Computed values

Crystal; Symmetry; Theory; Remark; Result
Na3LiBi2O6; C2/m, monoclinic; hybrid DFT (HSE06); -; "max abs(m) in O atomic spheres 0.25 μ_B; max abs(m) in Bi atomic spheres 0.12 μ_B"
TlPuI4; C2/m, monoclinic; r²SCAN+rVV10; -; "electron effective mass m_n* (density of states) 23 m0; effective density of states in the conduction band at 300 K 2.7e+21 cm^-3; energy distance to the next-lowest conduction band with the same spin orientation 0.11 eV; effective hole mass for density of states calculations 22 m0; VB effective density of states at 300 K 2.6e+21 cm^-3; energy offset ΔE to the next same-spin valence band 0.04 eV"
Cu3Se4; C2/m; DFT (r2SCAN); metallic, and in good metals electrons carry most of the heat; "bulk/shear modulus ratio 4.36; longitudinal sound velocity v_L 3.96 km/s; transverse speed of sound 1.66 km/s; average acoustic velocity 1.88 km/s; Debye temperature θ_D 211 K; glass limit of κ_lat 0.58 W/(m K)"
Co4Zn9; I-43m; DFT (r2SCAN); -; "average Bader volume of Co 11.6 Å^3; average Bader volume of Zn 13.6 Å^3"
LiIn(SeO4)2; C2/m, monoclinic; r²SCAN shifted to the HSE06 gap; -; "n(589 nm) at 26° from the a axis 1.77; n_b(589 nm) 1.77; n at 589 nm along the indicatrix axis 28° from the crystallographic c axis 1.81"
ScTi2; Cmcm, orthorhombic; DFT (r2SCAN); -; net magnetic moment μ 0.00 μ_B/atom
La3NiRu; Pmmn, orthorhombic; DFT (r2SCAN); -; "Bader partial charge averaged over La sites 0.94 e; Bader partial charge averaged over Ni sites -1.26 e; Bader partial charge averaged over Ru sites -1.57 e"
La3Rh7P2; Cmmm; DFT (r2SCAN); -; "C_abs/V of a small sphere in water (400–700 nm) 15 μm²/μm³; C_abs/V of a small sphere in water (700–1350 nm) 4.1 μm²/μm³"